Calculated properties

Calculations on the cell's unreacted Si-H bonds (8, held in place) around the step AsH3(g) → AsH2* + H* (at two bonded surface atoms (bare Si and bare Si)) on otherwise H-covered Si(110) (1.3 nm² cell) with PBEsol Born charges (remark: not checked against measurements; the product may have lower forms; rough, from few k-points) yield a total IR intensity of their stretching modes after the reaction step (electric field normal to the surface) of 50 km/mol.